Computed values

A Ga atom (bonded to 4 O; 3.63 Å from the defect) at interstitial H (charge -1; as H on metal; nearest metals Zn at 1.7 Å, Ga at 1.7 Å, Ga at 3.1 Å, In at 3.4 Å and In at 3.4 Å) in a-InGaZnO4 was studied in r2SCAN meta-GGA (remark: such values missed their lab check; a learned potential made the glass; usually not the lowest form at this charge; includes a lasting rearrangement of the glass), where its quadrupole coupling C_Q of ⁷¹Ga equals 22.9 MHz and its field-gradient asymmetry η equals 0.47.
Within HSE06 on r2SCAN geometries, a Ga atom (bonded to 4 O; 3.86 Å from the defect) at interstitial H (charge +1; as a hydroxyl; nearest metals Ga at 2.4 Å, Zn at 2.5 Å, Zn at 2.5 Å, Zn at 2.6 Å and Zn at 2.8 Å) in Ga-Zn-O in the amorphous phase (Ga:Zn at. ratio 1:2) (remark: such values missed their lab check; a learned potential made the glass; includes a lasting rearrangement of the glass) is found to have a quadrupole coupling C_Q of ⁷¹Ga of -18.1 MHz.
A Ga atom (bonded to 4 O and 1 H; to 4 O without the defect; 2.04 Å from the defect) at interstitial H (charge -1; as H on metal; nearest metals Ga at 1.5 Å, Ga at 2.0 Å, Ga at 3.2 Å, Zn at 3.3 Å and Ga at 3.6 Å) in amorphous Ga-Zn oxide (Ga:Zn = 5:1) was studied in HSE06 on r2SCAN geometries (remark: such values missed their lab check; a learned potential made the glass; usually not the lowest form at this charge; includes a lasting rearrangement of the glass), where its quadrupole coupling C_Q of ⁷¹Ga equals -20.4 MHz.
A Ga atom (neighbours O at 1.82, 1.83 and 1.85 Å; H at 1.63 Å; nearest metal Ga at 3.23 Å; 1.63 Å from the defect) at an O vacancy holding one H (charge +1; as H on metal; the missing O was bonded to 3 In and 1 Ga; nearest metals Ga at 1.7 Å, In at 2.2 Å, In at 2.5 Å, Ga at 3.3 Å and In at 3.4 Å) in In-Ga-O in the amorphous phase (In:Ga at. ratio 3:1) was studied in r2SCAN meta-GGA (remark: such values missed their lab check; a learned potential made the glass), where its quadrupole coupling C_Q of ⁷¹Ga equals -7.8 MHz and its field-gradient asymmetry η equals 0.51.
Within r2SCAN meta-GGA, a Ga atom (bonded to 4 O; 3.71 Å from the defect) (the higher in coupling of 2 such) at interstitial H (charge -1; as H on metal; nearest metals In at 1.9 Å, In at 1.9 Å, Zn at 3.0 Å, Ga at 3.3 Å and In at 3.4 Å) in amorphous In-Ga-Zn oxide (In:Ga:Zn = 2:2:1) (remark: such values missed their lab check; a learned potential made the glass; usually not the lowest form at this charge) is found to have a quadrupole coupling C_Q of ⁷¹Ga of -10.6 MHz and a field-gradient asymmetry η of 0.89.
Within r2SCAN meta-GGA, a Ga atom (bonded to 4 O; 2.42 Å from the defect) at interstitial H (charge +1; as a hydroxyl; nearest metals Zn at 2.3 Å, Ga at 2.4 Å, Ga at 2.7 Å, Zn at 2.9 Å and Zn at 3.1 Å) in amorphous multicomponent oxide with In, Ga and Zn cations in a mole ratio of 1:1:2 (remark: such values missed their lab check; a learned potential made the glass; includes a lasting rearrangement of the glass) is found to have a quadrupole coupling C_Q of ⁷¹Ga of 18.0 MHz and a field-gradient asymmetry η of 0.69.
Within LAK on r2SCAN geometries, a Ga atom (bonded to 4 O; 2.79 Å from the defect) at interstitial H (charge -1; as a hydroxyl; nearest metals Zn at 2.5 Å, Zn at 2.6 Å, In at 2.6 Å, In at 2.8 Å and Ga at 2.8 Å) in amorphous multicomponent oxide with In, Ga and Zn cations in a mole ratio of 2:1:1 (remark: such values missed their lab check; a learned potential made the glass; metals trap two of the electrons, and in HSE06 such forms are almost never as stable as charge +1; includes a lasting rearrangement of the glass) is found to have a quadrupole coupling C_Q of ⁷¹Ga of 25.9 MHz.
A Ga atom (bonded to 5 O at 1.82 to 2.10 Å) in amorphous Ga2O3 (defect-free, quenched sample 2) was studied in LAK on r2SCAN geometries (remark: such values missed their lab check; a learned potential made the glass), where its quadrupole coupling C_Q of ⁷¹Ga equals 15.1 MHz.
A Ga atom (bonded to 5 O at 1.86 to 2.29 Å) in amorphous multicomponent oxide with In, Ga and Zn cations in a mole ratio of 1:4:1 (sample 2, generated by quenching, no defect introduced) was studied in LAK on r2SCAN geometries (remark: such values missed their lab check; a learned potential made the glass), where its quadrupole coupling C_Q of ⁷¹Ga equals -20.5 MHz.
A Ga atom (bonded to 4 O; 3.15 Å from the defect) at interstitial H (charge -1; as H on metal; nearest metals In at 1.9 Å, In at 2.3 Å, In at 2.9 Å, Ga at 3.1 Å and Ga at 3.4 Å) in amorphous multicomponent oxide with In, Ga and Zn cations in a mole ratio of 10:1:1 was studied in r2SCAN meta-GGA (remark: such values missed their lab check; a learned potential made the glass; usually not the lowest form at this charge), where its quadrupole coupling C_Q of ⁷¹Ga equals -15.0 MHz and its field-gradient asymmetry η equals 0.70.
Within r2SCAN with semicore states, a Ga atom (bonded to 4 O at 1.81 to 1.91 Å) in amorphous Ga-Zn oxide (Ga:Zn = 2:1) (defect-free, quenched sample 1) (remark: such values missed their lab check; a learned potential made the glass) is found to have a quadrupole coupling C_Q of ⁷¹Ga of -21.1 MHz.
A Ga atom (bonded to 4 O; 3.26 Å from the defect) at an O vacancy holding one H (charge -1; as H on metal; the missing O was bonded to 1 In and 3 Ga; nearest metals Ga at 1.5 Å, Ga at 2.1 Å, Ga at 2.1 Å, In at 2.3 Å and In at 3.5 Å) in In-Ga-O in the amorphous phase (In:Ga at. ratio 1:5) was studied in LAK on r2SCAN geometries (remark: such values missed their lab check; a learned potential made the glass; metals trap two of the electrons, and in HSE06 such forms are almost never as stable as charge +1), where its quadrupole coupling C_Q of ⁷¹Ga equals 20.8 MHz.